Mn2AlB2 MAB phase (Cmmm), spins alternating (100) planes
functional: GGA-PBE
net spin moment: 0.00 Bohr magnetons per atom

LaPt5 (P6/mmm), +1.6% uniaxial strain along [1-100], other dimensions held
functional: GGA-PBEsol
E_strained − E_unstrained: 3.955 meV per atom
uniaxial tensile stress (negative in compression): 4.406 GPa